RPBE ΔSCF on r2SCAN+rVV10 geometries gives an O atom (bonded to 2 Si of the surface) of reacted O3 (split into O (on Si) and 2 × O (on Ni and Si)) on bare NiSi (010) substrate (Pnma axes, b < a, c) (surface coverage 0.89 nm⁻²) (remark: its lab check passed, but had no case like this; the thin slab distorts; the surface is metastable, as it has a lower form; other products may be lower) an O 1s core-level binding energy (CLBE, Fermi-level reference, aligned to one measured peak) of 530.42 eV.
transition-state theory on r2SCAN+rVV10 gives the reaction Mo(PhEt)2 → C16H19Mo* + H* (by C-H scission; Mo(PhEt)2 = bis(ethylbenzene)molybdenum) at a full inhibitor layer of ethanol (bound by EtOH → C2H5O* + ½ H2; 5.9 per nm²), less one molecule per cell, on clean (110) facet of Mo (at a gas pressure of 10 Pa, in a 1.54 nm² simulation cell) (remark: not checked against measurements; an unconfirmed saddle; assumes that the H is carried off; the inhibitors move aside, over an unknown barrier; the reference layer relaxed to a lower form; with estimated vibrations) a log10 of the site-normalised net rate (s⁻¹) at 150 °C, parallel reactions not considered of -1.8, a log10 of the site-normalised net rate (s⁻¹) at 250 °C, parallel reactions not considered of -1.9 and a log10 of the site-normalised net rate (s⁻¹) at 350 °C, parallel reactions not considered of -1.9.
DFT (LDA) predicts that Mg-Ti codoped zincblende GaN with 12.5% and 12.5% of the cations replaced, respectively (zero pressure, one Ga₃₆Mg₆Ti₆N₄₈ SQS) (remark: not checked against measurements) has an a of 4.491 Å.
r2SCAN+rVV10 gives a neutral Pb atom on Si's site in Cl-covered Si(001)-2×1 (2.36 nm² cell) (remark: this method missed its lab check) a surface-layer segregation energy, referenced to the ninth layer, negative if favourable of -0.06 eV, a segregation energy from layer 9 to layer 2, negative if favorable of -0.22 eV, an energy of the atom in the third layer between the dimer rows relative to the ninth layer of -0.26 eV, an E(layer 3, under a dimer row) − E(layer 9) of 0.02 eV, an E_seg(9→4), inter-row site, negative = favourable of -0.24 eV and a ΔE(9→4) under a dimer row, negative when favorable of 0.16 eV.
DFT (LDA) gives Sc-doped wurtzite GaN with Sc on 33.3% of cation sites, filling adjacent (0001) planes one after another (σ = 0, Ga₃₂Sc₁₆N₄₈ supercell, monodomain) (remark: the same calculation in r2SCAN+rVV10 missed its lab check) a d33 of 5.6 pm/V, a d31 of -2.5 pm/V, a d15 of -6.9 pm/V and a substrate-clamped piezoelectric response d33,f along c of 3.54 pm/V.
HSE06-D3(BJ)//r2SCAN+rVV10 with a CCSD(T) cluster correction predicts that the etch step (*O)SiF3 + COF2(g) → *OCOF + SiF4(g) (COF2 breaking the last Si-O back bond; once the site has reacted with 2 HF) on α-cristobalite SiO2(101) with 4.9 F per nm² (1.63 nm² cell) (remark: r2SCAN+rVV10 missed its lab check on barriers) has an activation energy Ea with respect to the adsorbed reactant state of 2.33 eV, a TS energy relative to isolated reactants of 1.96 eV and a backward activation energy Ea,b (adsorbed products as reference) of 2.26 eV.
scalar-relativistic LDA gives the isolated neutral I–Pt diatomic system (head-on impact, CM-frame energies, lowest electronic state obtained) (remark: not checked against measurements) a minimum approach distance at an energy of 300 eV of 1.021 Å, a minimum approach distance at an energy of 1000 eV of 0.767 Å and a minimum approach distance at an energy of 3000 eV of 0.565 Å.
DFT (PBEsol) gives a 2-atom W cluster on a free monolayer of MoS2, with one top S in 16 missing (unreacted with the surface) (remark: the same calculation in r2SCAN+rVV10 missed its lab check; only one of the forms has an atom in the vacancy; rests on an intact structure that is metastable against reacting with the surface; the flat form isn't level) an energy of the heaped or upright form less the flat-lying form of 3.89 eV.
r2SCAN-D4//ωB97X-D3(BJ) gives the O-transfer channel of the gas-phase Pt(CH₃)₂ + N₂O reaction leading to PtO(CH₃)₂ + N₂ (remark: the same calculation in ωB97M-V missed its lab check on activation energies) a 298 K activation enthalpy for the singlet channel measured from the separated-reactant asymptote of 75.9 kJ/mol.
rev-vdW-DF2 predicts that the reaction SiI3CH2CHCH2* → SiI2CH2CHCH2* + I* on Co/Si-terminated CoSi(100) (remark: this method missed its lab check) has a forward barrier Ea,fwd, referenced to the adsorbed reactant of 0.18 eV and a TS energy vs. gas-phase reactant of -2.22 eV.
dielectric-dependent r2SCAN hybrid on r2SCAN geometries gives Sn_Si at the C-core 90° Shockley partial in the basal plane of carborundum (P6₃mc) (4H polytype, Burgers vector 1/3⟨1-100⟩, line along ⟨11-20⟩, glide plane (0001), core structure: glide set, with the double-period reconstruction, one defect per 12.3 Å of line) (remark: the same calculation in r2SCAN missed its lab check in Si) a defect–dislocation interaction energy at defect charge q = 0, with attraction counted as positive of 1.00 eV.
DFT (r2SCAN) predicts that wurtzite Al0.75Sc0.25N with Zn on 2.08% of the cation sites and Zr on 2.08% of the cation sites (stress-free, one quasi-random Al34Sc12ZrZnN48 cell, single domain) (remark: not checked against measurements) has an elastic constant C11 of 322 GPa, an elastic constant C12 of 144 GPa, an elastic constant C13 of 127 GPa, an elastic constant C33 of 248 GPa and an elastic constant C44 of 102 GPa.
binary-encounter-Bethe (BEB) theory on Hartree-Fock orbitals with an ωB97M-V threshold gives gaseous TaCl3(NH2) (name: amidotrichlorotantalum) (remark: not checked against measurements; Hartree-Fock's electronic state may differ from DFT's) a Maxwellian EII rate coefficient at kT_e = 2 eV of 4.8e-16 m³/s, a Maxwellian EII rate coefficient at kT_e = 3 eV of 3.3e-15 m³/s, a Maxwellian EII rate coefficient at kT_e = 5 eV of 2.1e-14 m³/s and a Maxwellian EII rate coefficient at kT_e = 10 eV of 1.1e-13 m³/s.
r2SCAN+rVV10 predicts that the etch step *WO2 + *F → WO2F(g) (the W is an adatom, and takes F from the terrace) on W(110) with 8.0×10¹⁴ F/cm² on its terrace (surface area of 1.13 nm² per cell) (remark: not checked against measurements; a higher saddle may lie on the way; the open-shell product is less sure) has an effective barrier including desorption, defined as the largest rise from any state to a later state of 5.05 eV.
r2SCAN+rVV10 gives MoCl₅ adsorbed on silicon (100)-(2×1) terminated with one H per dimer atom (0.85 intact molecules per nm²) (remark: not checked against measurements; the gap nearly closes, so it's sensitive to the cell and method) an adsorption energy, negative when adsorption is favourable of -0.74 eV.
rev-vdW-DF2 gives solid C12H32N4Si (SMILES CC(C)N[Si](NC(C)C)(NC(C)C)NC(C)C) (molecular crystal, space group C2, 1 formula unit per primitive cell) (remark: this method missed its lab check on differences between like compounds; this functional's sublimation energies depend on the pseudopotentials) an E_sub (no ZPE or thermal corrections) of 133.7 kJ/mol, an enthalpy change on sublimation at 298 K of 127.9 kJ/mol, a crystal dissociation energy into unrelaxed monomers of 135.8 kJ/mol and an energy change upon gas-phase geometry optimization of a molecule extracted from the crystal of -2.1 kJ/mol.
LAK on r2SCAN geometries gives an O atom (bonded to 3 In at 2.11 to 2.22 Å) in amorphous ternary oxide containing indium and zinc in a mole ratio of 1 to 1 (sample 4, generated by quenching, no defect introduced) (remark: such values missed their lab check; a learned potential made the glass) a ¹⁷O quadrupole coupling constant (C_Q) of 2.90 MHz.
HSE06 on r2SCAN geometries gives a Zn atom (bonded to 4 O; to 5 O without the defect; 3.16 Å from the defect) at interstitial H (charge +1; as a hydroxyl; nearest metals Ga at 2.4 Å, Zn at 2.4 Å, Ga at 2.6 Å, In at 2.9 Å and Ga at 3.1 Å) in amorphous In-Ga-Zn oxide (In:Ga:Zn = 1:3:6) (remark: such values missed their lab check; a learned potential made the glass) a ⁶⁷Zn quadrupolar coupling constant C_Q of 31.4 MHz.
scalar-relativistic MP2 predicts that the isolated neutral F–Y diatomic system (lowest-lying state found, unrestricted orbitals) (remark: unlike r2SCAN's) has a net number of unpaired electrons at 0.3 Å of 2, a net number of unpaired electrons at 0.35 Å of 2, a net number of unpaired electrons at 0.4 Å of 2, a net number of unpaired electrons at 0.45 Å of 2, a net number of unpaired electrons at 0.5 Å of 2 and a net number of unpaired electrons at 0.6 Å of 2.
B2GP-PLYP-D3(BJ)//ωB97X-D3(BJ) predicts that gaseous Mo(CO)(N2) (name: carbonyl(dinitrogen)molybdenum) (remark: not checked against measurements; a ground state's spin is unsure) has an adiabatic ionisation energy of 6.19 eV, an EA_adiab of 0.66 eV and a negative-ion vertical detachment energy of 0.85 eV.
PBEsol + Boltzmann transport predicts that Si-terminated fluorite NiSi2(111) with one adsorbed Cl atom per cell (cut with its top layer 0.78 Å above the next (Ni) layer, 151 Å² surface cell) (remark: the same calculation in r2SCAN missed its lab check on pure metals) has a surface diffuseness 1 − p (0 = fully specular) of 0.532, a surface-scattering contribution to the resistivity–thickness product per surface, thick-film limit of 15.07 μΩ cm nm, an effective diffuse-scattering area per defect of 5.2 Å² and a rise in ρd above the clean-surface value, normalised to one defect per nm² of 1.47 μΩ cm nm.
ωB97M-V//r2SCAN+rVV10 predicts that pyridine adsorbed on β-Si3N4(0001) with 6.0 F and 6.0 NH per nm² (0.67 intact molecules per nm²) (remark: not checked against measurements) has an adsorption energy, negative when adsorption is favourable of -0.53 eV.
PBE0-D3(BJ)//ωB97X-D3(BJ) gives the reaction CrOF(g) + e⁻ → CrF⁻(g) + O(g) (remark: not checked against measurements) a thermodynamic threshold energy at 0 K of 4.07 eV.
DFT (PBEsol) gives the band of the symmetric Si-C stretch of CH3 bonded to Si (one mode per cell) at the reacting site after the step O-H* + SiMe3(NMe2) → O-SiMe3* + HNMe2 on Ge(100)-(2×1), with one OH and one H on each dimer, and every OH on the same side of the row (1.3 nm² cell) (remark: the product may have lower forms) an average interatomic distance in the bonds that stretch of 1.868 Å.
DFT (r2SCAN) gives an In atom (bonded to 5 O; 3.75 Å from the defect) at interstitial H (charge -1; as H on metal; nearest metals In at 1.8 Å, Ga at 2.7 Å, In at 2.9 Å, Ga at 3.3 Å and Ga at 3.7 Å) in amorphous In-Ga-Zn oxide (In:Ga:Zn = 2:2:1) (remark: not checked against measurements; a learned potential made the glass; usually not the lowest form at this charge; includes a lasting rearrangement of the glass; without the cell's charged background, about 0.2 eV higher per unit of positive charge; with the core hole its sign may differ) an initial-state ΔBE(In 1s) vs. the In mean in the defect-free film of 0.08 eV and an In 1s BE shift (initial state only, same atom, defective minus pristine) of 0.14 eV.
optB88-vdW//rev-vdW-DF2 predicts that CH₂NH₂* dissociation to CHNH₂* + H* at the (111) surface of iridium (remark: the same calculation in rev-vdW-DF2 missed its lab check) has a forward barrier Ea,fwd, referenced to the adsorbed reactant of 0.63 eV.
ωB97M-V//ωB97X-D3(BJ) predicts that gaseous Fe(CO)4(NCMe)⁺ (cation of: (acetonitrile)tetracarbonyliron) has a multiplicity of the electronic ground state of 2.
LAK ΔSCF on r2SCAN geometries predicts that an O atom (neighbours Ga at 1.88 Å (which has 4 O), Ga at 1.91 Å (6 O), Zn at 1.94 Å (4 O); 2.53 Å from the defect) at interstitial H (charge -1; as H on metal; nearest metals Ga at 1.5 Å, Ga at 2.0 Å, Ga at 3.2 Å, Zn at 3.3 Å and Ga at 3.6 Å) in amorphous ternary oxide containing gallium and zinc in a mole ratio of 5 to 1 (remark: not checked against measurements; a learned potential made the glass; usually not the lowest form at this charge; includes a lasting rearrangement of the glass; without the cell's charged background, about 0.2 eV higher per unit of positive charge) has a core-electron binding energy shift ΔCEBE of O 1s from the O mean in the defect-free film of -0.90 eV.
r2SCAN+rVV10 gives a C atom (in C7H9Ru; bonded to H, 2 C and Ru; one of 4 alike) of the adsorbed product of the step O-H* + Ru(EtCp)2 → O-Ru(EtCp)* + EtCpH on hydroxylated monoclinic HfO₂(-111) surface (2.3 terminal OH/nm², 2.3 bridging OH/nm²) (surface coverage 0.76 nm⁻²) (remark: the product may have lower forms) a C-H bond distance of 1.08 Å, a smallest bond length d(C–C) of 1.42 Å, a longest C-C bond distance of 1.44 Å, a C-Ru bond distance of 2.14 Å and a height along the surface normal, measured from the adsorbate-free slab's topmost heavy atom of 1.6 Å.
PBEsol on r2SCAN geometries gives a lattice S atom given an initial recoil energy in tungsten(IV) sulfide (2H polytype, bonded to 3 W, 150-atom cell at 0 K, at r2SCAN+rVV10's lattice, kicked about 3° off the line of one of its bonds, away from that neighbour, 98° from pointing at a bonded neighbour, 133° from the c axis, on a line that passes 0.3 Å from the S atom 4.8 Å ahead, one trajectory after a recoil of 9.95 eV) (remark: not checked against measurements) a stored energy of the relaxed damage of 6.07 eV.
harmonic transition-state theory on RPBE//rev-vdW-DF2 predicts that the reaction TiCl* → Ti* + Cl* on N/Ti-terminated TiN(100) has a lg(k_fwd/s⁻¹) at 200 °C of 0.4, a lg(k_fwd/s⁻¹) at 300 °C of 2.6, a lg(k_fwd/s⁻¹) at 400 °C of 4.1 and a lg(k_rev/s⁻¹) at 300 °C, site-normalised, unit coverages of 12.5.
r2SCAN with HSE06 band edges + a polaron self-interaction correction predicts that In on Zr's site in ZrSiO4 (I41/amd) (remark: the host's gap may be too narrow; this method missed its lab check) has an E(-1/0) - E_VBM of 0.89 eV and an E_CBM - E(-1/0) of 5.56 eV.